{"compound": "HfSi2GeO8", "space_group": "Cmm2, No. 35", "method": "r²SCAN", "formation energy [eV per atom]": -2.70}
{"compound": "Hf2Zr2TiCrN6", "space_group": "C2, No. 5", "method": "PET-OMat-S (machine-learned potential)", "remark": "not the ground state", "formation energy [eV per atom]": -1.53}
{"compound": "HgMgZnS3", "space_group": "Cm", "method": "r²SCAN", "formation energy [eV per atom]": -0.94}
{"compound": "Cs2K2OAt2", "space_group": "I4/mmm, No. 139", "method": "r2SCAN+rVV10", "formation energy [eV per atom]": -1.56}
{"compound": "BeHg4Te5", "space_group": "I-4", "method": "PET-OMat-S (machine-learned potential)", "formation energy [eV per atom]": -0.19}
{"compound": "Hg4Cu", "space_group": "I4/mmm", "method": "r2SCAN+SOC", "formation energy [eV per atom]": 0.10}
{"compound": "InTiF5", "space_group": "Imm2, No. 44", "method": "r2SCAN+SOC", "formation energy [eV per atom]": -3.12}
{"compound": "Zn2TiGeO6", "space_group": "R3, No. 146", "method": "RPA@r2SCAN", "formation energy [eV per atom]": -2.19}